Simulation summary

| Crystal | System | Theory | Remark | Overall activation energy for the domain wall to cross the defect, easier direction [eV] | Overall energy barrier for the domain wall to pass the defect, harder direction [eV] |
|---|---|---|---|---|---|
| polar orthorhombic Pca2₁ Hf0.5Zr0.5O2 with Al on an Hf site paired with a vacant O site at the 180° domain wall on (010) | tetragonal displacement pattern kept, polar layers unshifted, cations ordered on alternate (001) planes, +1 charge state, defect at (x, y, z) = (0, 0, 0) and (0.25, -0.25, -0.25) of the nonpolar parent cell, 3-fold O site, areal defect density 1/(53 Å²) on the wall, which moves with no O leaving its cation tetrahedron | LDA on r2SCAN+rVV10 geometries | not checked against measurements; the wall slides freely from some places; uncorrected for its images' field, which can attract the wall | 0.344 | 0.419 |
| polar orthorhombic Pca2₁ HfO2 with La on an Hf site paired with a vacant O site at the 180° domain wall on (100) | defect complex of charge +1 at (0, 0, 0) and (0.25, -0.25, -0.25) in the paraelectric parent cell, 3-coordinated O site, one per 51 Å² of wall, tetragonal pattern unreversed, polar layers unshifted, oxygen staying within its cation tetrahedron as the wall advances | r2SCAN+rVV10 | not checked against measurements; the wall slides freely from some places; the fixed cell favours places midway through a step; depends on the cell's width; uncorrected for its images' field, which can attract the wall | 0.491 | 1.447 |